Simulation summary

With r2SCAN on r2SCAN+rVV10 geometries, we obtain for a slab model of the tetragonal ZrO2 (110) surface (P42/nmc, free-standing, 6 cation layers) (3.6 × 3.6 × 5.2 Å cell setting, each surface with 1 × (2 N in place of 3 O) per 26 Å² cell) (remark: not checked against measurements; it may have no barrier to the lower form; only metastable) a magnitude of the difference between its faces' vacuum levels of 0.01 eV.